Calculated properties

hexagonal Ag6ZnGa (P-6m2), pressure: 9 GPa; GGA-PBEsol (remark: doubtful: two programs disagree under PBEsol); real refractive index (193 nm): 1.048
trigonal LaMnSbO6 (P312); GGA-PBEsol (remark: doubtful); directionally averaged hole effective mass (harmonic mean): 4.474 m_0
trigonal CsScMnI6 (P312), +3% (0001) biaxial strain, out-of-plane dimension fixed; MGGAC; computed band gap: 2.56 eV
monoclinic In4B2N4AsP (Cm); GGA-PBEsol; ΔHf: -0.13 eV/atom